| Formula | Symmetry | Case | Theory | Surface energy σ [J/m2] |
|---|---|---|---|---|
| InZn₂Mg₂NS₄(100) surface | Pca2₁ | - | r²SCAN | 0.62 |
| Ga₄Hf₈N(001) surface | P4/mmm | - | r²SCAN | 1.96 |
| Sc3P | Pnma | (110) surface | r²SCAN | 1.47 |
| NbTi₂AgTe₆(101) surface | C2/m | - | r²SCAN | 0.20 |
| Be₂Ni₄HfSi₂(001) surface | P4/mmm | NM calculation | r²SCAN | 2.19 |
| Be₂Ni₃Zr(111) surface | Cmmm | NM calculation | LDA | 2.62 |
| Cr₄ZnSe₃S(11-20) surface | P-31m | - | r²SCAN | 0.73 |
| TaZrB₄(11-24) surface | P6/mmm | - | r²SCAN | 2.41 |
| TiIr5Si | P4/mmm | (001) surface | r²SCAN | 2.20 |
| In₂Zr₆N(111) surface | Fm-3m | - | r²SCAN | 1.54 |
| Al₂Hf₆O(111) surface | Fm-3m | - | r²SCAN | 1.64 |
| ZnCd₂HgS₄(010) surface | Pmn2₁ | - | r²SCAN | 0.34 |
| IrOsEr₂(101) surface | P4/mmm | - | r²SCAN | 1.92 |
| BeSr₂Si₂O₇(100) surface | P-42₁m | - | r²SCAN | 1.20 |
| Zr₃P(312) surface | I-4 | - | r²SCAN | 1.92 |
| AlPtHf₆Sb(11-21) surface | P-6 | - | r²SCAN | 1.84 |
| Ta12Ni11B10 | P-6m2 | (20-21) surface, no spin | r²SCAN | 2.62 |
| Ta2CoB3 | P6/mmm | (20-21) surface, no spin | r²SCAN | 2.73 |
| Ga₃Ti₄Lu₂N₃(010) surface | Cmcm | - | PBEsol | 1.81 |
| Be₃Ni₂Zr(221) surface | Cmmm | NM calculation | r²SCAN | 2.49 |
| Ir₂ErCa(001) surface | P4/mmm | - | r²SCAN | 1.54 |
| GaRu₂Lu(210) surface | Fm-3m | - | r²SCAN | 1.63 |
| LaYScAlO6 | Pc | (100) surface | r²SCAN | 1.48 |
| Gd3MgO | Pm-3m | (110) surface | r²SCAN | 0.99 |
| Ga₂Ta₅N(105) surface | I4/mmm | - | r²SCAN | 1.95 |
| L10 NiCo(100) surface | - | - | r²SCAN | 2.67 |
| Zr3NbO | Pm-3m | (100) surface | r²SCAN | 1.73 |
| SnInPt₄(102) surface | Amm2 | - | r²SCAN | 1.06 |
| BeGa2SnP4 | I-4 | (102) surface | r²SCAN | 0.96 |
| SnInNi₃(0001) surface | R-3m | NM calculation | r²SCAN | 1.21 |
| SnInPd₄(120) surface | Pmc2₁ | - | r²SCAN | 1.29 |
| Hf3P | I-4 | (321) surface | r²SCAN | 2.07 |